DFT results

compound; symmetry; case; theory; remark; result; expt.
Zr4Ir7Ge6; Im-3m, #229; -; PET-OMat-S (machine-learned potential); -; lowest optical phonon at the zone centre (negative if imaginary) -34.08 cm⁻¹; -
Pt4Mn5; I4/mmm; on the lattice of Pt4Ni5; optPBE-vdW; doubtful; "density of states within about 0.2 eV of the Fermi level 0.995 states/eV per atom; spin polarisation near the Fermi level -9.78 %; largest spin moment on one atom 2.166 μB"; -
MoTiSe4; C2/m, #12; -; SCAN+rVV10; doubtful: it includes the strain energy of another functional's geometry; energy of formation -0.81 eV per atom; -
InSc2Al4N7; R3m; -2% biaxial strain in the (0001) plane; DFT (PBEsol); -; volume 11.9 Å³ per atom; -
Sn6S5; C2/m; +1.6% uniaxial strain along [001]; hybrid DFT (HSE06); -; theoretical band gap 0.00 eV; -
MnCo2Si; Fm-3m, #225; on the lattice of MnRh2Si; TPSS; -; theoretical band gap 0.00 eV; unstrained MnCo2Si (full-Heusler, Fm-3m): band gap 0 eV (metallic, no gap)
ordered VS0.8Se1.2; P3m1, #156; -; r2SCAN+D3(BJ); -; "density 5.130 g/cm³; mean distance to the nearest neighbour 2.396 Å; lattice constant a 3.264 Å; lattice constant c 30.05 Å; mean distance from the V site to its 6 nearest neighbours 2.416 Å"; -
Ca3Mg2Li2P4; P-3m1, #164; -; MACE-MPA-0+D3(BJ) (machine-learned potential); without LO-TO splitting; top optical phonon 476 cm⁻¹; -